Simulation summary

We ran DFT (LDA) on a $\mathrm{Sb_{As}}$ center in orthorhombic AlGaNAs (P222$_1$) (substituted fraction x = 1/8) (remark: doubtful: it includes the strain energy of another functional's geometry) and found that its substitutional energy is 1.4 eV.

We ran vdW-DF-cx on the (10-10) surface of Mg3La3Ir2Au (P-62m) (13.1 Å film) and found that its DOS near E$_F$ (about ±0.2 eV) is 0.611 states/eV per atom.